Calculated properties

Compound; Space group; Case; Functional; Remark; Result
skutterudite BaFe4Sb12; -; Os substituting for Fe (Os_Fe), 1/8 substitution; PBEsol+DMFT; -; "largest lasting moment of a d shell in the paramagnet 0.583 μB; largest instantaneous moment of a d shell 1.712 μB"
Mn2ZrGe2; -; slab cut parallel to the (100) plane, about 8 Å thick, orientation given in the ordered crystal's axes, with titanium in place of the outermost manganese; PBEsol+DMFT; -; "largest lasting moment of a d shell in the paramagnet 0.687 μB; largest instantaneous moment of a d shell 2.109 μB; mass enhancement of the quasiparticles 1.422"
IrCo2Al; -; slab cut parallel to the (110) plane, thickness ≈ 7 Å; PBEsol+DMFT; -; "largest lasting moment of a d shell in the paramagnet 0.488 μB; largest instantaneous moment of a d shell 1.500 μB; mass enhancement of the quasiparticles 1.515"
D03 Fe3Ga; -; Hg substituting for Ga (Hg_Ga), 12.5% Hg doping; PBEsol+DMFT; -; "largest lasting moment of a d shell in the paramagnet 2.302 μB; largest instantaneous moment of a d shell 2.592 μB"
Ta3Ni2; I4/mmm; (110) slab, film thickness 6.7 Å; PBEsol+DMFT; -; "largest lasting moment of a d shell in the paramagnet 0.083 μB; largest instantaneous moment of a d shell 1.051 μB; mass enhancement of the quasiparticles 1.086"
La2Cu9Mn3P7; P-6; Sb substituting for P (next to 3 Cu and 6 Mn), 1 in 14; PBEsol+DMFT; not the ground state; "largest lasting moment of a d shell in the paramagnet 3.680 μB; largest instantaneous moment of a d shell 3.795 μB"
Ni9Al2Ge; P4/mmm; -; PBEsol+DMFT; -; "largest lasting moment of a d shell in the paramagnet 0.152 μB; largest instantaneous moment of a d shell 1.003 μB"
tetragonal VIr; -; Fe substituting for Ir (Fe_Ir), 1/16 substitution; PBEsol+DMFT; -; "largest lasting moment of a d shell in the paramagnet 0.464 μB; largest instantaneous moment of a d shell 1.868 μB"
Sr2TiRuO6; Fm-3m; neutral Sr vacancy (V_Sr), supercell of 40 atoms; PBEsol+DMFT; -; "largest lasting moment of a d shell in the paramagnet 1.868 μB; largest instantaneous moment of a d shell 2.278 μB"
Rh3Zn; I4/mmm; In substituting for Zn (In_Zn), 1/8 substitution; PBEsol+DMFT; -; "largest lasting moment of a d shell in the paramagnet 0.101 μB; largest instantaneous moment of a d shell 1.246 μB"
Co3PdNi; Cmcm; (010) slab, film thickness 11.2 Å; PBEsol+DMFT; -; "largest lasting moment of a d shell in the paramagnet 1.186 μB; largest instantaneous moment of a d shell 1.735 μB; mass enhancement of the quasiparticles 2.583"
Fe2SnPb3; Fmm2; -; PBEsol+DMFT; -; "largest lasting moment of a d shell in the paramagnet 2.272 μB; largest instantaneous moment of a d shell 2.574 μB"
MoNi7; Fm-3m; Pb substituting for Mo (Pb_Mo), 1/4 substitution; PBEsol+DMFT; -; "largest lasting moment of a d shell in the paramagnet 0.415 μB; largest instantaneous moment of a d shell 1.786 μB"
CoPtIr2Ge2Si6; Pm; -; PBEsol+DMFT; -; "largest lasting moment of a d shell in the paramagnet 0.034 μB; largest instantaneous moment of a d shell 1.298 μB; mass enhancement of the quasiparticles 1.023"
Fe6BGe2; P-62m; neutral antisite Fe on the Ge sublattice (Fe_Ge), supercell of 27 atoms; PBEsol+DMFT; -; "largest lasting moment of a d shell in the paramagnet 1.759 μB; largest instantaneous moment of a d shell 2.280 μB"
Rh4Ni5; I4/mmm; (100) slab, film thickness 3.9 Å; PBEsol+DMFT; -; "largest lasting moment of a d shell in the paramagnet 0.599 μB; largest instantaneous moment of a d shell 1.287 μB; mass enhancement of the quasiparticles 2.035"
MnCo4Ga3; Pmmm; neutral Ga vacancy (V_Ga) (8-fold site), supercell of 32 atoms; PBEsol+DMFT; -; "largest lasting moment of a d shell in the paramagnet 3.414 μB; largest instantaneous moment of a d shell 3.601 μB"
Mn2FePdNi8; Amm2; neutral H in an interstitial position (H_i), supercell of 24 atoms; PBEsol+DMFT; -; "largest lasting moment of a d shell in the paramagnet 3.632 μB; largest instantaneous moment of a d shell 3.773 μB"
Li8Mn4Br15Cl; Imm2; -; PBEsol+DMFT; -; "largest lasting moment of a d shell in the paramagnet 4.872 μB; largest instantaneous moment of a d shell 4.885 μB"
K2MnI2Cl4; I4/mmm; -; PBEsol+DMFT; -; "largest lasting moment of a d shell in the paramagnet 3.397 μB; largest instantaneous moment of a d shell 3.595 μB"
Ni2B2ClF9; P1; dopants on nearby sites; PBEsol+DMFT; not the ground state; "largest lasting moment of a d shell in the paramagnet 1.939 μB; largest instantaneous moment of a d shell 1.954 μB"
ZrNi5As; P4/mmm; neutral Ni vacancy (12-fold site), 28-atom cell; PBEsol+DMFT; -; "largest lasting moment of a d shell in the paramagnet 0.051 μB; largest instantaneous moment of a d shell 1.030 μB"
Ni2As; Fm-3m; Ga substituting for As, 12.5% Ga; PBEsol+DMFT; -; "largest lasting moment of a d shell in the paramagnet 0.100 μB; largest instantaneous moment of a d shell 1.001 μB"
BaCaCoNaN; Imma; -; PBEsol+DMFT; -; "largest lasting moment of a d shell in the paramagnet 0.427 μB; largest instantaneous moment of a d shell 1.527 μB; mass enhancement of the quasiparticles 1.432"
LiMnBO3; P-6; -; PBEsol+DMFT; not the ground state; "largest lasting moment of a d shell in the paramagnet 4.850 μB; largest instantaneous moment of a d shell 4.865 μB"
InCrBF6; P1; -; PBEsol+DMFT; -; "largest lasting moment of a d shell in the paramagnet 3.903 μB; largest instantaneous moment of a d shell 3.932 μB"
Mo4C3Si; Pmm2; -; PBEsol+DMFT; -; "largest lasting moment of a d shell in the paramagnet 0.067 μB; largest instantaneous moment of a d shell 1.720 μB"
RbLiPdF6; P312; -; PBEsol+DMFT; -; "largest lasting moment of a d shell in the paramagnet 0.011 μB; largest instantaneous moment of a d shell 1.002 μB"
Sc3Zr3MnAs2; P31m; -; PBEsol+DMFT; -; "largest lasting moment of a d shell in the paramagnet 0.514 μB; largest instantaneous moment of a d shell 2.024 μB"
SrLaCoH6; F-43m; -; PBEsol+DMFT; -; "largest lasting moment of a d shell in the paramagnet 0.577 μB; largest instantaneous moment of a d shell 1.369 μB"
V4Cr5; I4/mmm; (110) surface, 6.1 Å film; PBEsol+DMFT; -; "largest lasting moment of a d shell in the paramagnet 0.495 μB; largest instantaneous moment of a d shell 2.137 μB; mass enhancement of the quasiparticles 1.363"
MgRuGa2; P21/c; (010) surface, 7.4 Å film; PBEsol+DMFT; -; "largest lasting moment of a d shell in the paramagnet 0.119 μB; largest instantaneous moment of a d shell 1.410 μB"